According to rev-vdW-DF2, ordered W0.5Mo0.5Te2 in C2/m (under uniaxial strain of +1.5% in the [010] direction) has a theoretical smallest direct gap of 0.981 eV.
At the MACE-MPA-0 (machine-learned potential) level, VSnS4 in Cmmm (remark: without LO-TO splitting) shows a highest-frequency Γ mode without LO–TO splitting of 338 cm^-1.
At the GW (G0W0@PBE) level, Sb2Se2Te in R-3m ((0001) plane strained biaxially by +3%, remaining dimensions unchanged) shows a theoretical smallest direct gap of 0.406 eV.
According to GGA-PBEsol, ordered Cd0.8Zn0.2Te in Cm has a volume per atom of 32.5 Å³/atom.
At the LDA level, PtNiGeSi in P2_1/m (remark: doubtful: it includes the strain energy of another functional's geometry) shows a formation energy of -0.53 eV per atom.
At the optB88-vdW level, ordered NaBr0.75Cl0.25 in Pm-3m shows a theoretical smallest direct gap of 4.512 eV.
At the PBE+D3(BJ) level, MgZnO2 in P-4m2 shows a CBM effective mass of 0.27 m_0.
At the HSE06@PBE level, HfSnO4 in Cmmm (-1.2% uniaxial strain along [100]) shows a theoretical band gap of 4.26 eV.